Q: What does transition-state theory on rev-vdW-DF2//r²SCAN+rVV10 (no better than guessing on published processes) give for the initial uptake of trichloro(cyclopentadienyl)hafnium after the inhibitor aniline (100 Pa; a layer with a one-molecule gap in each cell wherever it stays) on bare W(110) versus amorphous SiO2 with 4.1 OH per nm² (precursor at 10 Pa) (remark: this method missed its lab check on sticking probabilities; first steps on ideal surfaces, not a film's selectivity; one patch of a glass that a learned potential made; the slab has a lower form; this approach missed its lab check on selectivity; uptake on SiO2 may be too low; uptake on W(110) may be too high)?
A: The log10 of the ratio of the uptake rate on W(110) to that on SiO2 at 150 °C is 2.3, the log10 of the ratio of the uptake rate on W(110) to that on SiO2 at 250 °C is 3.1 and the log10 of the ratio of the uptake rate on W(110) to that on SiO2 at 350 °C is 3.5.